{"compound": "hcp Ru(0001) with a flat, clean surface", "system": "lateral cell area of 101 Å²", "method": "r2SCAN", "remark": "not checked against measurements", "fraction of reflected electrons with conserved in-plane wavevector": 1, "interband reflection probability of electrons": 0.13}